First-principles data

DFT-r2SCAN run on amorphous In-Ga-Zn oxide (In:Ga:Zn = 2:1:3), In atom (with a share of the trapped electrons; neighbours O at 2.12, 2.23, 2.29 and 2.51 Å; H at 2.33 Å; nearest metal In at 2.98 Å; 2.1 Å from the defect) at an O vacancy holding one H (charge -1; as H on metal; the missing O was bonded to 2 In and 1 Zn; nearest metals Zn at 1.8 Å, In at 2.1 Å, In at 2.3 Å, In at 3.3 Å and In at 3.4 Å) (remark: not checked against measurements; a learned potential made the glass; metals trap two of the electrons, and in HSE06 such forms are almost never as stable as charge +1; includes a lasting rearrangement of the glass; without the cell's charged background, about 0.2 eV higher per unit of positive charge; with the core hole its sign may differ) finished: initial-state indium 1s core-electron binding energy minus its mean value in the film without defects = 0.54 eV, initial-state indium 1s core-electron binding energy minus that of the same atom without the defect = 0.69 eV
optB88-vdW//rev-vdW-DF2 run on *Ru(OH)F4 → *RuOF4 + *H over Ru(0001) (remark: the same calculation in rev-vdW-DF2 missed its lab check) finished: activation energy from the adsorbed reactant = 0.97 eV
DFT-r2SCAN run on (20-21)[1-210] symmetric tilt grain boundary in hcp Re (remark: not checked against measurements) finished: W_sep referenced to bulk-cut surfaces after relaxation = 5.87 J m⁻², perfect-crystal cleavage energy for the planes of the boundary = 6.81 J m⁻²
ωB97X-D3(BJ) run on gaseous HMe-amd⁺, doublet, cation of: N,N'-dimethylacetamidine finished: minimum C-H bond length = 1.097 Å, maximum C–H bond length = 1.110 Å, minimum C-N bond length = 1.308 Å, maximum C–N bond length = 1.465 Å, C–C bond distance = 1.500 Å, N–H bond length = 1.012 Å
optB88-vdW//rev-vdW-DF2 run on dissociation of adsorbed CH3NH into adsorbed CH3N and an adsorbed H atom on Al-terminated γ-TiAl(110) (remark: not checked against measurements) finished: surface reaction energy ΔE, each adsorbate in its own cell = -0.58 eV
HSE06 ΔSCF on r2SCAN+rVV10 geometries run on dehydrated amorphous SiO2 with strained, exposed Si sites and 1.4 free OH/nm², S atom (bonded to 3 O and C) of intact adsorbed MeSO3H, coverage 0.69 per nm² (remark: not checked against measurements; one small patch, and a learned potential made the glass; the surface is metastable, as it has a lower form; at best metastable, as a reacted form is lower) finished: ΔBE(S 2p3/2) vs. S bonded to 3 O and C in CH3SO3H(g) = 0.92 eV
r2SCAN+rVV10 on r2SCAN geometries run on Cd dissolved interstitially in a-SiCN:H with 39% H, charge 0, mean over cells (remark: not checked against measurements; the glass is a bond-switching model) finished: diffusion barrier for 10 Å of travel starting at the global-minimum site = 0.94 eV
DFT-r2SCAN run on SiC (space group P63mc), interstitial C at the Si core of the basal 30° Shockley partial, 4H polytype, Burgers vector 1/3⟨1-100⟩, line along ⟨11-20⟩, glide plane (0001), core structure: glide set, with its core atoms paired along the line, one defect per 12.3 Å of line finished: core-centre distance of the minimum-energy site, charge +1 = 0.4 Å, percentage excess in Voronoi volume, in the pristine core, at its preferred site in charge state +1 = 5.1 %